Calculated properties

At the DFT-PBE level, GaAlBi2 in P-4m2 (+4.5% shear strain between [100] and [001]) (remark: without LO-TO splitting) shows a maximum zone-center phonon frequency (no LO-TO splitting) of 272 cm⁻¹.

According to DFT-PBE, ordered Hg0.5Zn0.5S in P3m1 (+1.6% strain along [0001], no Poisson relaxation) (remark: without LO-TO splitting) has a maximum zone-center phonon frequency (no LO-TO splitting) of 296 cm⁻¹.

According to PBEsol+D3, Cd3ZnS3Se in R3m (remark: without LO-TO splitting) has a maximum zone-center phonon frequency (no LO-TO splitting) of 322 cm⁻¹.

According to SevenNet-0+D3(BJ) (machine-learned potential), ordered Ga0.5Al0.5As in P3m1 ((0001) biaxial strain, ε = +1%) (remark: without LO-TO splitting) has a maximum zone-center phonon frequency (no LO-TO splitting) of 301 cm⁻¹.